Simulation summary

Compound	Theory	Remark	Result
Ir(CH3C(O)CHC(CH2)O)(CO)2 adsorbed on the Al/Ir-terminated IrAl(110) surface	optB88-vdW//rev-vdW-DF2	the same calculation in rev-vdW-DF2 missed its lab check	formation energy ΔEf with respect to solid iridium and gaseous CH4, H2O and H2 6.74 eV
TiCpNCl adsorbed on N/Ti-terminated TiN(100)	optB88-vdW//rev-vdW-DF2	the same calculation in rev-vdW-DF2 missed its lab check	formation energy relative to Ti(s), CH4(g), HCl(g), NH3(g) and H2(g) 1.36 eV
CCCCC on the Co/Si-terminated (100) surface of CoSi	optB88-vdW//rev-vdW-DF2	the same calculation in rev-vdW-DF2 missed its lab check	formation energy ΔEf with respect to gaseous CH4 and H2 9.90 eV
CH2CH on Co(0001)	RPBE//rev-vdW-DF2	the same calculation in rev-vdW-DF2 missed its lab check	formation energy ΔEf with respect to gaseous CH4 and H2 2.70 eV